* Al4Cu3Ti (space group P4/mmm, no. 123): PBEsol formation energy -0.23 eV/atom
* Ca5Bi2O2 (space group P4/mmm): r2SCAN formation energy -2.00 eV/atom
* A15 Ti3Ir (space group Pm-3n): PBEsol formation energy -0.59 eV/atom
* AuK3SSe (space group R3c, no. 161): PET-OMAD-S (machine-learned potential) formation energy -0.95 eV/atom
* MgSn2 (space group R32): PET-OMAD-S (machine-learned potential) formation energy -0.07 eV/atom
* O4ScTa (space group I-4m2, no. 119): PBEsol formation energy -3.24 eV/atom
* MoS6TaTi (space group P3m1, no. 156): LDA (remark: doubtful: it includes the strain energy of another functional's geometry) formation energy -1.16 eV/atom
* BaGa4 (space group I4/mmm, no. 139): r2SCAN formation energy -0.51 eV/atom